Calculated properties

| formula | system | method | remark | result |
|---|---|---|---|---|
| the aqueous cleavage of the Si-N bond of Si(OH)3-N(SiH3)2 (a cluster model of silicon nitride) by OH⁻ with N(CH3)4⁺ | 3 further explicit waters, etchant at 1 mol/L, its parts already together, associative path | r2SCAN-D4/SMD//B3LYP-D4 | this method missed its lab check | ΔG of the reactant complex vs. separated reactants (25 °C) -26.3 kJ mol⁻¹; G_rel of the 1st TS (forming Si–O bond, 25 °C, zero at separated reactants) 32.3 kJ mol⁻¹; ΔG of the adduct intermediate with respect to the separate reactants at 25 °C 6.0 kJ mol⁻¹; ΔG‡ of the second TS (Si–N scission with H transfer, 25 °C) measured from the separated reactants 40.7 kJ mol⁻¹; ΔG of the product complex vs. separated reactants (25 °C) -50.9 kJ mol⁻¹ |
| the aqueous cleavage of the Si-O bond of Si(CH3)2(OH)-OSi(OH)3 (a cluster model of a low-k organosilicate) by F⁻ | 3 further explicit waters, etchant at 1 mol/L, direct path with no adduct | r2SCAN-D4/SMD//B3LYP-D4 | this method missed its lab check | ΔG of the reactant complex vs. separated reactants (25 °C) -7.4 kJ mol⁻¹; Gibbs free energy of the transition state (Si–F formation, Si–O cleavage) relative to the separated reactants at 25 °C 98.0 kJ mol⁻¹; ΔG of the product complex vs. separated reactants (25 °C) 17.2 kJ mol⁻¹ |
| nucleophilic cleavage of the Si–Cl bond in Si(SiH3)3–Cl (a cluster model for Si following a halogen etch) by the F⁻ anion in aqueous media | 3 added explicit waters, c(etchant) = 1 mol/L, along the associative path | r2SCAN-D4/SMD//B3LYP-D4 | this method missed its lab check | ΔG of the reactant complex vs. separated reactants (25 °C) 32.7 kJ mol⁻¹; ΔG of the adduct intermediate with respect to the separate reactants at 25 °C -14.7 kJ mol⁻¹; ΔG of the product complex vs. separated reactants (25 °C) -28.5 kJ mol⁻¹ |
| Si-N hydrolysis in Si(OH)3-N(SiH3)2 (SiN cluster model, aqueous, F⁻-assisted) | 1 M etchant, +3 explicit H2O, direct reaction, no adduct formed | PBE0-D3(BJ)/SMD//B3LYP-D4 | this method missed its lab check | ΔG of the reactant complex vs. separated reactants (25 °C) -1.0 kJ mol⁻¹; G(TS) − G(separated reactants) at 25 °C for forming Si-O, breaking Si-N and transferring H 96.8 kJ mol⁻¹; ΔG of the product complex vs. separated reactants (25 °C) -27.4 kJ mol⁻¹ |
| the aqueous cleavage of the Si-N bond of Si(NH2)3-NHSi(CH3)3 (a cluster model of SiCN) by OH⁻ | 3 further explicit waters, etchant at 1 mol/L, associative path | PBE0-D3(BJ)/SMD//B3LYP-D4 | this method missed its lab check | ΔG of the reactant complex vs. separated reactants (25 °C) 24.4 kJ mol⁻¹; G_rel of the 1st TS (forming Si–O bond, 25 °C, zero at separated reactants) 76.4 kJ mol⁻¹; free energy of intermediate 1 (adduct) at 25 °C with respect to the separated reactants 47.9 kJ mol⁻¹; ΔG of TS2 vs. separated reactants (H transfer, 25 °C) 64.3 kJ mol⁻¹; Gibbs free energy of the second intermediate (adduct) relative to the separated reactants at 25 °C 50.9 kJ mol⁻¹; ΔG of the product complex vs. separated reactants (25 °C) -16.4 kJ mol⁻¹ |
| the aqueous oxidation of the Ge-Si bond of Ge(OH)3-SiH3 (a cluster model of SiGe) by HO2⁻ | 3 further explicit waters, etchant at 1 mol/L, multistep oxidation | PBE0-D3(BJ)/SMD//B3LYP-D4 | this method missed its lab check | ΔG of the reactant complex vs. separated reactants (25 °C) -5.8 kJ mol⁻¹; G_rel of the 1st TS (forming Si–O bond, 25 °C, zero at separated reactants) 16.2 kJ mol⁻¹; Gibbs free energy of the first intermediate (bond intact) relative to the separated reactants at 25 °C 1.9 kJ mol⁻¹; free energy of the second transition state (Ge–Si bond breaking) relative to the isolated reactants at 25 °C 11.7 kJ mol⁻¹; second-intermediate free energy ΔG measured from the separate reactants at 25 °C (bond ruptured, nothing bound in its place) -40.6 kJ mol⁻¹; Gibbs free energy of TS3 (Si–O bond formation with H transfer) relative to the separated reactants at 25 °C -6.7 kJ mol⁻¹ |
| Si nitride Si-N bond cleavage by HF2⁻ (Si(NH2)F2-NH2 cluster, aqueous phase) | 3 added explicit waters, c(etchant) = 1 mol/L, along the associative path | ωB97M-V/SMD//B3LYP-D4 | this method missed its lab check | ΔG of the reactant complex vs. separated reactants (25 °C) 28.4 kJ mol⁻¹; G_rel of the 1st TS (forming Si–F bond, 25 °C, zero at separated reactants) 39.6 kJ mol⁻¹; free energy of intermediate 1 (adduct) at 25 °C with respect to the separated reactants -3.4 kJ mol⁻¹; G_rel of the 2nd TS (2 H transfers, T = 25 °C, zero at isolated reactants) 4.0 kJ mol⁻¹; Gibbs free energy of the second intermediate (adduct) relative to the separated reactants at 25 °C -37.8 kJ mol⁻¹; ΔG(TS3, Si–F formation) vs. separated reactants at 25 °C -10.9 kJ mol⁻¹ |
| the aqueous cleavage of the Si-O bond of Si(OH)3-OSiH3 (a cluster model of SiO2) by water (helped by H2PO4⁻) | 3 further explicit waters, etchant at 1 mol/L, associative path | ωB97M-V/SMD//B3LYP-D4 | this method missed its lab check | ΔG of the reactant complex vs. separated reactants (25 °C) 11.6 kJ mol⁻¹; G_rel of the 1st TS (forming Si–O bond, 25 °C, zero at separated reactants) 49.4 kJ mol⁻¹; free energy of intermediate 1 (adduct) at 25 °C with respect to the separated reactants 42.7 kJ mol⁻¹; ΔG of TS2 vs. separated reactants (H transfer, 25 °C) 52.8 kJ mol⁻¹; Gibbs free energy of the second intermediate (adduct) relative to the separated reactants at 25 °C 52.1 kJ mol⁻¹; Gibbs free energy change from the isolated reactants to the third transition state (coupled Si-O cleavage and H transfer) at 25 °C 57.1 kJ mol⁻¹ |
| aqueous cleavage of the Si-N bond of SiCl(OH)2-NHSiH3 (a cluster model of nitride with leftover Cl) by OH⁻ | 3 added explicit waters, c(etchant) = 1 mol/L, along the associative path | ωB97M-V/SMD//B3LYP-D4 | this method missed its lab check | ΔG of the reactant complex vs. separated reactants (25 °C) -21.4 kJ mol⁻¹; activation free energy ΔG‡ from the isolated reactants to TS1 at 25 °C (H transfer with formation of the Si-O bond) 36.2 kJ mol⁻¹; ΔG of the adduct intermediate with respect to the separate reactants at 25 °C -30.9 kJ mol⁻¹; Gibbs energy change from the separated reactants to transition state 2 (Si–N bond scission accompanied by 2 hydrogen transfers) at 25 °C 45.4 kJ mol⁻¹; ΔG of the product complex vs. separated reactants (25 °C) -49.6 kJ mol⁻¹ |
| aqueous Ge(OH)3-SnH3 + F⁻ reaction (Ge–Sn cleavage, GeSn cluster model) | 3 added explicit waters, c(etchant) = 1 mol/L, along the associative path | LC-ωPBE-D3(BJ)/SMD//B3LYP-D4 | this method missed its lab check | ΔG of the reactant complex vs. separated reactants (25 °C) 34.4 kJ mol⁻¹; G_rel of the 1st TS (forming Ge–F bond, 25 °C, zero at separated reactants) 51.9 kJ mol⁻¹; free energy of intermediate 1 (adduct) at 25 °C with respect to the separated reactants 47.4 kJ mol⁻¹; free energy of the second transition state (Ge–Sn bond breaking) relative to the isolated reactants at 25 °C 116.0 kJ mol⁻¹; Gibbs energy of the 2nd intermediate with respect to the infinitely separated reactants at 25 °C (bond ruptured, new group attached to the centre) 111.9 kJ mol⁻¹; ΔG(TS3, Ge–O formation) vs. separated reactants at 25 °C 119.6 kJ mol⁻¹ |
| aqueous oxidation of the Si-H bond of Si(OSiH3)3-H (a cluster model of silicon's native oxide) by H2O2 with HCl | 3 more explicit waters, c(etchant) = 1 mol/L, etchant preassembled, oxidation in multiple steps | ωB97M-V/C-PCM//B3LYP-D4 | this method missed its lab check | ΔG of the reactant complex vs. separated reactants (25 °C) 36.0 kJ mol⁻¹; ΔG of the adduct intermediate with respect to the separate reactants at 25 °C 91.0 kJ mol⁻¹; Gibbs energy at 25 °C of the 2nd TS (forming bond H–O, breaking bonds Si–H and O–O) minus that of the separated reactants 128.6 kJ mol⁻¹; ΔG of the product complex vs. separated reactants (25 °C) -433.9 kJ mol⁻¹ |
| H2PO4⁻-induced splitting of WO2(OH)-OWO2OH (WO3 model cluster) at its W–O bond under aqueous conditions | 3 additional explicit water molecules, 1 M etchant, pathway in which the metal first binds the incoming group | ωB97M-V/C-PCM//B3LYP-D4 | this method missed its lab check; includes the metal's uptake of water; the metal may hold too few waters; forms with a further bridge, which can be much lower, were left out | ΔG of the reactant complex vs. separated reactants (25 °C) -60.0 kJ mol⁻¹; free energy at 25 °C of the intermediate with the bond unbroken and a new non-aqua ligand on the metal centre, relative to the isolated reactants -118.4 kJ mol⁻¹; free energy of the second transition state (W–O bond breaking) relative to the isolated reactants at 25 °C -65.8 kJ mol⁻¹; ΔG of the product complex vs. separated reactants (25 °C) -60.7 kJ mol⁻¹ |